DFT results

crystal; theory; shortest Mn-O distance (centre to ligand) [Å]; longest Mn-O distance (centre to ligand) [Å]; intrinsic atomic orbital charge on the central Mn [e]; Bader charge on the central Mn [e]
gaseous Mn(OAc)2; PBE0-D3(BJ); 2.086; 2.090; 1.39; 1.50